crystal; symmetry; system; functional; remark; result
NaP15; P-1, triclinic; -; HSE06; -; calculated electronic band gap of a single layer 2.14 eV
bixbyite scandium oxide; -; Zr–Zr defect pair (Zr_Sc–Zr_Sc); r2SCAN; -; "metastable double donor level (2+/+) above E_v 3.95 eV; metastable donor level (+/0) above E_v 3.92 eV"
3R-copper indium oxide; -; H interstitial defect (H_i), in the growth that favours it most; r2SCAN with HSE06 band edges; further charges may be stable; defect formation enthalpy with the Fermi energy at midgap 1.37 eV
L12 FePt3; -; (100) facet, top layer FePt, then 2 Pt; r2SCAN; -; E_vac − E_F 5.20 eV
ErCuS2; Pnma, orthorhombic; Er interstitial (Er_i), in the growth that favours it most; r2SCAN with HSE06 band edges; -; "E_form at the VBM (q = +3) -0.56 eV; E_form at the VBM (q = +2) 1.15 eV; E_form at the VBM (q = +1) 3.23 eV; E_form at the VBM (q = 0) 5.73 eV"
CdI2-type hafnium disulfide; -; Sc substituting for Hf (Sc_Hf), in the growth that favours it most; r2SCAN+rVV10 with HSE06 band edges; -; "E_form at the VBM (q = +1) 1.83 eV; E_form at the VBM (q = 0) 1.25 eV; E_form at the VBM (q = -1) 1.28 eV"
Zn4P6N12S; I-43m, cubic; (110) facet, top layer a half layer of P, then 2 N; r2SCAN; -; γ_surf 2.92 J m⁻²
Sr6ScAl(BO3)6; R-3; Be on B's site; r2SCAN with HSE06 band edges; -; spectral width of the emission at T = 300 K (e⁻ capture, initial q = 0) 0.66 eV